DFT results

1. amorphous SiO2 with 4.1 OH/nm², reaction O-H* + Ru(tmm)(CO)3 → O-Ru(CO)3(tmm·H)* (Ru(tmm)(CO)3 = tricarbonyl(trimethylenemethane)ruthenium) at a full inhibitor layer of butylphosphonic acid (bound by BuPO3H2 + OH* → PC4H10O3* + H2O; 3.4 per nm²), at a gas pressure of 10 Pa, in a 1.45 nm² simulation cell: transition-state theory on optB88-vdW//r2SCAN+rVV10 (remark: not checked against measurements; a structure isn't fully relaxed; from a constrained structure, not a true saddle; one patch of a glass that a learned potential made; the slab has a lower form; with estimated vibrations) lg(k/s⁻¹) for the reaction starting from the adsorbed state, 250 °C -21.2